Simulation summary

- LiAl₇Si₂N₁₀ (P2₁): r²SCAN, averaged at 300 K avg. mh* 3.06 m₀
- BaYAgTe₃ (Cmcm): a calculation of effective masses (r²SCAN on HSE06+D3's structure, without spin-orbit coupling) avg. mh* 0.39 m₀, electron DOS mass 0.70 m₀, m*e along the lightest axis 0.33 m₀, m*e along the heaviest axis 1.05 m₀, CB to CB+1 separation ΔE at the CBM k-point 0.49 eV, valence-band DOS effective mass 0.43 m₀
- ordered LiBa₀.₅Sr₀.₅Bi (P6̄m2): r²SCAN+rVV10, averaged at 300 K avg. mh* 0.26 m₀
- rock-salt CaSe: r²SCAN, averaged at 300 K avg. mh* 0.77 m₀
- Li₂SnO₃ (C2/m): a calculation of effective masses (r²SCAN on HSE06's structure, without spin-orbit coupling) avg. mh* 2.53 m₀, electron DOS mass 0.45 m₀, m*e along the lightest axis 0.43 m₀, m*e along the heaviest axis 0.53 m₀, CB to CB+1 separation ΔE at the CBM k-point 3.11 eV, valence-band DOS effective mass 11.79 m₀
- Ca₂GaSeBr₅ (P3m1): r²SCAN+rVV10, averaged at 300 K avg. mh* 3.69 m₀
- RhTe6I3 (R-3c): r²SCAN+D4, averaged at 300 K avg. mh* 0.57 m₀
- NaGeH(OH) (R3̄m): r²SCAN+rVV10, averaged at 300 K avg. mh* 0.41 m₀
- wurtzite-stannite Cu₂HgSiS₄: a calculation of effective masses (r²SCAN on HSE06's structure, without spin-orbit coupling) avg. mh* 1.19 m₀, electron DOS mass 0.22 m₀, m*e along the lightest axis 0.18 m₀, m*e along the heaviest axis 0.33 m₀, CB to CB+1 separation ΔE at the CBM k-point 0.61 eV, valence-band DOS effective mass 1.43 m₀
- BiF₃ (P6₃/mmc): r²SCAN, averaged at 300 K avg. mh* 1.69 m₀
- TlInS₂-II (R3̄m): r²SCAN+rVV10, averaged at 300 K avg. mh* 0.38 m₀
- BaCu₂O₂ (Fmmm): a calculation of effective masses (r²SCAN on HSE06's structure, without spin-orbit coupling) avg. mh* 0.671 m₀, electron DOS mass 0.399 m₀, m*e along the lightest axis 0.234 m₀, m*e along the heaviest axis 1.334 m₀, CB to CB+1 separation ΔE at the CBM k-point 0.34 eV, valence-band DOS effective mass 0.96 m₀
- ThNI (P4/nmm): r²SCAN+D4, averaged at 300 K avg. mh* 1.27 m₀
- AlOI (Pmmn): r²SCAN+D4, averaged at 300 K avg. mh* 0.61 m₀
- half-Heusler TiIrSb: r²SCAN, averaged at 300 K avg. mh* 0.92 m₀
- Na₃SbS₃ (R3m): r²SCAN, averaged at 300 K avg. mh* 3.23 m₀
- CdGeSb2Br4 (P3m1): a calculation of effective masses (r²SCAN on HSE06+D3's structure, without spin-orbit coupling) avg. mh* 0.38 m₀, electron DOS mass 0.33 m₀, m*e along the lightest axis 0.28 m₀, m*e along the heaviest axis 0.61 m₀, CB to CB+1 separation ΔE at the CBM k-point 0.86 eV, valence-band DOS effective mass 1.16 m₀
- ScRhTe (F4̄3m): r²SCAN+rVV10, averaged at 300 K avg. mh* 0.31 m₀
- NaSrP (P6̄2m): r²SCAN, averaged at 300 K avg. mh* 0.54 m₀
- BeZrN2 (P3m1): r²SCAN, averaged at 300 K avg. mh* 0.57 m₀
- AuAlTe2 (Ibam): r²SCAN+D4, averaged at 300 K avg. mh* 0.40 m₀
- BaIn2PoO6 (R3): a calculation of effective masses (r²SCAN on HSE06's structure, without spin-orbit coupling) avg. mh* 3.32 m₀, electron DOS mass 2.07 m₀, m*e along the lightest axis 0.68 m₀, m*e along the heaviest axis 3.06 m₀, CB to CB+1 separation ΔE at the CBM k-point 1.55 eV, valence-band DOS effective mass 15.38 m₀
- ordered NaCd₀.₅Zn₀.₅P (P2₁/m): a calculation of effective masses (r²SCAN on HSE06's structure, without spin-orbit coupling) avg. mh* 0.55 m₀, electron DOS mass 0.12 m₀, m*e along the lightest axis 0.10 m₀, m*e along the heaviest axis 0.18 m₀, CB to CB+1 separation ΔE at the CBM k-point 0.31 eV, valence-band DOS effective mass 0.89 m₀
- Li₄FeSb₂ (P4₂22): r²SCAN, averaged at 300 K avg. mh* 0.42 m₀
- AlPO4 (Cmcm): a calculation of effective masses (r²SCAN on HSE06's structure, without spin-orbit coupling) avg. mh* 2.12 m₀, electron DOS mass 0.46 m₀, m*e along the lightest axis 0.43 m₀, m*e along the heaviest axis 0.48 m₀, CB to CB+1 separation ΔE at the CBM k-point 2.79 eV, valence-band DOS effective mass 3.05 m₀
- Pb₂CrS₂Br₂ (I4/mmm): r²SCAN+rVV10, averaged at 300 K avg. mh* 1.84 m₀
- melilite-type Sr₂ZnSi₂O₇: r²SCAN, averaged at 300 K avg. mh* 2.79 m₀
- AgAlTe2 (P-4m2): r²SCAN+rVV10, averaged at 300 K avg. mh* 0.57 m₀
- half-Heusler YAuSn (F4̄3m): r²SCAN, averaged at 300 K avg. mh* 0.35 m₀
- MgMoTe₂Br₂ (P3m1): r²SCAN, averaged at 300 K avg. mh* 1.06 m₀
- Rb₂Cr₃Se₄ (Cm): r²SCAN+rVV10, averaged at 300 K avg. mh* 1.28 m₀
- TlNbOCl₄ (C2): r²SCAN+rVV10, averaged at 300 K avg. mh* 0.83 m₀